First-principles data

When an extra O atom in amorphous NbN (mean over cells) is calculated with r2SCAN meta-GGA (remark: not checked against measurements; a most stable site has a host atom moved to another place, and a lower one may have been missed; a cell of the glass isn't fully settled; a learned potential made the glass), the zero-point correction to the solution energy at the most stable site (from triplet O2 gas) is 0.03 eV.